First-principles data

Calculations on Os3V2 (I4/mmm) with HSE06 yield a V/N of 13.7 Å^3/atom.
With PET-MAD-S 1.6 (machine-learned potential), we obtain for GaAlNb8Ge2 (P422) a V/N of 17.1 Å^3/atom.
With PBEsol, we obtain for Ag2LaSrGe2 (P-3m1) a V/N of 23.8 Å^3/atom.
Calculations on Zn3BeTe4 (P-43m) (-0.75% biaxial strain in the (111) plane) with r2SCAN yield a V/N of 26.7 Å^3/atom.